With r²SCAN, we obtain for cubic TiCo$_4$Pt (space group F$\bar{4}$3m, No. 216) (remark: doubtful) a V/N of 12.3 Å³/atom.
With r²SCAN, we obtain for orthorhombic dititanium monoxide (space group Cmcm, No. 63) a formation energy per atom of -1.95 eV atom⁻¹.
With MACE-MPA-0 (machine-learned potential), we obtain for wurtzite-kesterite Ag$_2$ZnSiS$_4$ (ε = -3% along [001], all other strain components zero) a lowest optical-branch frequency at the BZ center (negative for an imaginary mode) of 27.17 cm⁻¹.
Calculations on orthorhombic ScGaAl$_2$N$_4$ (space group Cmmm, No. 65) (uniaxially strained by -1.5% along [100]) with HSE yield a V/N of 9.2 Å³/atom.
With GGA-PBEsol, we obtain for NaGeO6I (space group P312) (-2% biaxial strain in the (0001) plane) an elastic strain energy of 10.07 meV per atom and an average in-plane stress (tensile positive) of -6.476 GPa.
Calculations on tetragonal In$_2$PdNi (space group P4/mmm, No. 123) with vdW-DF2 yield a Θ$_D$ (elastic) of 168.7 K.
Calculations on monoclinic Pb$_2$HgSn$_3$Se$_6$ (space group C2/m, No. 12) with PET-MAD-S 1.6 (machine-learned potential) (remark: without LO-TO splitting) yield an ω$_{max}$(Γ) of 195 cm⁻¹.
With r²SCAN, we obtain for monoclinic Cu$_3$Si$_2$ (space group C2/m, No. 12) a formation energy per atom of 0.10 eV atom⁻¹.